Calculated properties

LiCu₃ (space group R3̄m, no. 166) was studied in DFT (LDA), where its DOS near E_F (about ±0.4 eV) equals 0.285 states/eV per atom. Sc₃Br₂ClI₆ (space group Cm, no. 8) was studied in vdW-DF3-opt2 (remark: doubtful), where its directional harmonic mean hole mass ⟨1/m_h*⟩⁻¹ equals 1.773 m₀. Within hybrid DFT (HSE06), CdZn₃Se₂Te₂ (space group R3m, no. 160) (+2.25% strain along [112̄0], no Poisson relaxation) is found to have an average nearest-neighbor distance ⟨d_NN⟩ of 2.575 angstrom, a minimum first-shell distance around Te of 2.644 angstrom and a longest Te–neighbour distance in the first coordination sphere of 2.768 angstrom. Within HSE06+D3(BJ), Nb2S (space group P4/nmm) (+2% uniaxial strain along [110]) (remark: without LO-TO splitting) is found to have a highest Γ-point phonon frequency of 344 cm-1. LaNi₃Ag₂ (space group Cmmm, no. 65) was studied in hybrid DFT (HSE06), where its ΔE_f equals -0.1 eV/atom. Within DFT (r2SCAN), ScCuSn (space group P63mc) is found to have a DOS near E_F (about ±0.2 eV) of 0.171 states/eV per atom, a direction-averaged ω_p of 1.998 eV, a Drude ħω_p (ab-plane component) of 2.223 eV, a free-carrier plasma energy in the c direction of 1.448 eV, a direction-averaged resistivity scaling figure of merit (ρ_0λ) of 59.85 10⁻¹⁶ Ω m² and a ρλ figure of merit for basal-plane transport of 49.67 10⁻¹⁶ Ω m². NbRuIrCo (space group Pmmm, no. 47) (4.5 GPa) was studied in hybrid DFT (HSE06), where its lowest q = 0 optical phonon frequency ν_opt (minus sign if imaginary) equals 157.3 cm-1. Au₃AgZn₂ (space group P4/mmm, no. 123) was studied in hybrid DFT (HSE06) (remark: doubtful: it relaxed to a cell whose proportions differ from the given one's by over 8%; without LO-TO splitting), where its highest Γ-point phonon frequency equals 154 cm-1. ScZrAl₄ (space group F4̄3m, no. 216) was studied in DFT (LDA) (remark: doubtful: it includes the strain energy of another functional's geometry), where its ΔE_f equals -0.5 eV/atom. TaNiGa (space group F4̄3m, no. 216) (+2% (001) biaxial strain) was studied in hybrid DFT (HSE06) (remark: without LO-TO splitting), where its highest Γ-point phonon frequency equals 264 cm-1. Within DFT (r2SCAN), AuGeTaO₅ (space group C2/c, no. 15) is found to have a density ρ of 7.988 g/cc, an average nearest-neighbor distance ⟨d_NN⟩ of 1.862 angstrom, a lattice parameter a of 7.360 angstrom, a unit-cell edge length b of 8.814 angstrom, a lattice constant c of 7.690 angstrom and an angle between the a and c axes of the conventional cell of 117.8 deg. Within DFT (r2SCAN), TiFeCoGa (space group F4̄3m, no. 216) is found to have a ΔE_f of -0.4 eV/atom.